Calculated properties

compound & case & method & remark & result \\
\hline
bare (0001)-oriented ruthenium surface & surface Ru atom (bonded to H and 9 Ru, and to Si of the adsorbate; 0.1 Å above the adsorbate-free surface's top heavy atom; one of 3 alike) beside reacted SiH3(NiPr2) (split into C6H14NSi (on Ru) and 3 × H (on Ru)), θ = 0.99 nm⁻² & r²SCAN on r²SCAN+rVV10 geometries & other products may be lower & initial-state Bader charge of Ru (no core hole) -0.19 e; Bader charge on Ru in the core-hole state, including the charge of the hole -0.47 e \\
amorphous ZrF4 & reaction ZrCl2* + F* + SiCl4(g) → ZrCl3* + SiFCl3(g) at a top Zr atom (originally bonded to 6 F), 1.39 nm² cell & RPBE//r²SCAN+rVV10 & not checked against measurements; a state may be metastable; one site of one small amorphous model & energy of reaction for ligand uptake 0.69 eV \\
amorphous In-Ga-Zn-O (In:Ga:Zn = 3:1:1) & H atom (neighbours Zn at 1.69 Å (which has 3 O), In at 1.93 Å (5 O); nearest O at 2.77 and 2.81 Å) at an O vacancy holding two H (charge 0; as two H on metals; the missing O was bonded to 2 In and 2 Zn; nearest metals Zn at 1.9 Å, In at 2.2 Å, Zn at 2.5 Å, In at 2.5 Å and Zn at 3.0 Å) & LAK on r²SCAN geometries & such values missed their lab check, which had only other elements; a learned potential made the glass & C_Q(²H) 0.064 MHz; quadrupolar asymmetry parameter η$_{Q}$ 0.23 \\
single magnesium atom on the (100) face of copper & - & r²SCAN+rVV10 & - & d$_{TS}$(ad–Cu), shortest, lowest-barrier hop 2.49 Å; saddle-point height over the outermost atom of the clean surface, lowest-energy hopping path 2.10 Å; net atomic charge from Bader analysis at the saddle of the easiest hop 0.94 e; magnitude of the adatom's Hirshfeld spin moment at the transition state of the lowest-barrier hop 0.00 μB \\
OH⁻ attack on a SiH$_{2}$(GeH$_{3}$)-GeH$_{3}$ cluster representing SiGe with Si–Ge bond rupture in aqueous medium & 3 extra explicit H2O, [etchant] = 1 M, associative pathway & LC-ωPBE-D3(BJ)/SMD//B3LYP-D4 & this method missed its lab check & free energy of the pre-reaction complex with respect to the isolated reactants at 25 °C 30.1 kJ mol⁻¹; free energy of the Si–O bond-forming transition state TS1 relative to the isolated reactants at 25 °C 58.8 kJ mol⁻¹; relative Gibbs energy of intermediate 1 (adduct, 25 °C, separated reactants = 0) 39.5 kJ mol⁻¹; G$_{rel}$ of intermediate 2 after bond scission and attachment of a new group to the center (25 °C, reference: separated reactants) 38.1 kJ mol⁻¹; Gibbs free energy of TS3 (H transfer) relative to the separated reactants at 25 °C 40.4 kJ mol⁻¹; Gibbs free energy of the product complex relative to the separated reactants at 25 °C -50.9 kJ mol⁻¹ \\
hydroxylated α-Al$_{2}$O$_{3}$(0001) surface (15.3 bridging OH nm⁻²) & reaction O-AlMe2* + O3 → O-AlMe(CH2-OOOH)* (oxidant's insertion; following O-H* + AlMe3 → O-AlMe2* + CH4; the grafted Al is bonded to one O and one OH of the surface), surface supercell of 1.37 nm² & r²SCAN+rVV10 & other bonds change too & zero-point correction to ΔE$_{rxn}$, from the separated reactants to the product 0.16 eV \\
fcc Rh(111) / 4 atomic planes of Mo2N (fcc metal with ordered N in half of its octahedral holes)(001) / fcc Rh(111) junction & lowest layer named first, shared in-plane supercell holding 15:5:15 surface cells, peak strain 2.5%, angle between close-packed rows across the lower interface 4°, across the upper 4°, metal on the two sides in twinned orientations & r2SCAN & an idealized interface & interlayer gap between the Mo$_{2}$N and the upper Rh 2.29 Å; shortest interfacial N-Rh distance, Mo$_{2}$N to top Rh 2.17 Å; shortest interfacial Mo-Rh distance, Mo$_{2}$N to top Rh 2.44 Å \\
the first transition state in the aqueous cleavage of the Si-N bond of SiF3-N(SiH3)2 (a cluster model of silicon nitride) by water (helped by H2PO4⁻) & 3 further explicit waters, etchant at 1 mol/L, associative path; at this point: Si-O forms and H transfer & ωB97M-V/SMD//B3LYP-D4 & - & Wiberg bond order between the central Si and the leaving N 0.80; charge of the central Si in Knizia's intrinsic atomic orbital scheme 2.01 e; leaving N atom charge (IAO) -1.35 e; WBI of the forming Si–O bond 0.19 \\